DFT results

Task: estimate the r2SCAN+D3(BJ) result for AsAuS₄ in No. 2.
Answer: E_form -0.07 eV per atom